Calculations on a regular Si-Si bond with added H near the interface of SiO2 on relaxed Si0.25Ge0.75(001) (0.7 Å into the Si0.25Ge0.75 from interface 2) with DFT-HSE06 (remark: one site in one model; the passivant doesn't stay bonded at the defect; the defect moves or rebonds away from this site; its rebonding leaves an atom further out short of a bond; not checked against measurements) yield an energy gained by moving H from an interstitial site 8.6 Å into Si$_{0.25}$Ge$_{0.75}$ to the bound site, E$_F$ at the gap centre of Si$_{0.25}$Ge$_{0.75}$ of 0.43 eV and a binding energy (positive if bound) relative to interstitial H 8.6 Å into the Si$_{0.25}$Ge$_{0.75}$, Fermi level at the CBM of Si$_{0.25}$Ge$_{0.75}$ of 0.43 eV.